Crystal  Symmetry  System  Theory  Remark  Result
(211) surface of antipolar orthorhombic (Pbca) HfO2  -  long axis a, bare, lowest termination found  r²SCAN+rVV10  not checked against measurements  surface energy 1.64 J/m²
amorphous In-Zn-O with In:Zn = 1:5  -  O atom (bonded to 1 In and 3 Zn; 2.96 Å from the defect) (the higher in coupling of 2 such) at an O vacancy holding one H (charge +1; as H on metal; the missing O was bonded to 4 Zn; nearest metals Zn at 1.9 Å, Zn at 2.0 Å, Zn at 2.0 Å, Zn at 2.8 Å and Zn at 3.1 Å)  HSE06 on r²SCAN geometries  such values missed their lab check; a learned potential made the glass  ¹⁷O QCC (C_Q) 2.87 MHz
gas-phase reaction GeCpCl3 → GeCl3 + Cp  -  -  a collision-limit estimate on ωB97M(2)//PBE0-D3(BJ)  not checked against measurements  upper-limit estimate of log10(k$_∞$ / s⁻¹) at T = 200 °C -9.4; upper-limit estimate of log10(k$_∞$ / s⁻¹) at T = 300 °C -4.3; upper-limit estimate of log10(k$_∞$ / s⁻¹) at T = 400 °C -0.7
tungsten  -  Mg on a lattice site  RPBE  the same calculation in PBEsol missed its lab check  isotropic elastic dipole (positive for lattice expansion) 1.1 eV
fluorinated α-Al2O3(0001), with 15.3 F per nm²  -  reaction Al* + 3 F* + 3 Ga(NMe2)3(g) → Al vacancy + Al(NMe2)3(g) + 3 GaF(NMe2)2(g) at a top Al atom (originally bonded to 3 O and 3 F), 1.37 nm² cell  RPBE//r²SCAN+rVV10  r2SCAN+rVV10 missed its lab check on which materials etch; the last uptake includes an O atom's return to its site  net reaction energy per atom removed 3.10 eV
Mo(110)-supported Mo5 cluster  -  lowest-energy 3D or upright configuration  r²SCAN+rVV10  -  minimum intra-cluster Mo-Mo bond length 2.33 angstrom; d$_{min}$ to surface Mo 2.41 angstrom; total Bader charge of the cluster -0.18 e; net Hirshfeld spin moment of the cluster 0.0 μB; adhesion energy relative to the free cluster frozen in its supported geometry (positive = bound) 16.83 eV
α-quartz SiO2  P3221  Ge on Si's site next to P on Si's site, charge 0, spin 1/2, about C1 symmetry, nucleus: Si with 4 O at 1.60 to 1.62 Å, 3.19 Å from the atom with the most spin  DD-PBE0 on HSE06 geometries  this charge is never the stable one  spin-up minus spin-down electron count in the atom's Voronoi cell 0.006 electrons
aqueous half-reaction [Ni(OH)3(H2O)3] + H⁺ + e⁻ ⇌ [Ni(OH)2(H2O)4]  -  -  PBE0-D3(BJ)/SMD//B3LYP-D4 with no outer waters  the same calculation in ωB97M-V/SMD missed its lab check; the method's mean absolute error on like measurements is 0.38 V  standard reduction potential vs. SHE 1.73 V
gaseous ZrCp  -  name: (cyclopentadienyl)zirconium  PBE0-D3(BJ)//ωB97X-D3(BJ)  the doublet is spin-contaminated, so the true gap may differ much; a ground state's spin is unsure  ΔE$_{el}$(quartet → doublet) 0.34 eV
the gas-phase dissociative ionization e⁻ + BBr3(py) → BBr3⁺ + pyridine + 2 e⁻  -  py: pyridine  B2GP-PLYP-D3(BJ)//ωB97X-D3(BJ)  not checked against measurements  thermodynamic energy threshold E$_{thr}$ at 0 K 11.60 eV
4H-SiC  P63mc  Ag on Si's site, 4H polytype, hexagonal (h) Si site, neutral, 3 unpaired electrons, 1e20 defects/cm³  HSE06 (partly with r²SCAN force constants) + T-matrix and Boltzmann transport  the same calculation in r2SCAN missed its lab check; leaves out scattering by the defect's spin or reorientation; from a small supercell, whose images affect the defect strongly  300 K lattice thermal conductivity k$_{⊥c}$ 172 W m-1 K-1; κ$_{ph}$(300 K) along c 150 W m-1 K-1
P42/nmc tetragonal ZrO$_2$, Ba on 3.12% of cation sites, compensating O vacancies on 1.56% of O sites  -  ε$_{xx}$ = ε$_{yy}$ = -1% referred to the polar phase's (111) plane, this phase's own lowest-energy orientation, one SQS realization, Zr$_{31}$BaO$_{63}$  r²SCAN+rVV10  -  mass density ρ 6.076 g/cm^3; effective polar phonon frequency ω$_{eff}$ 198 cm-1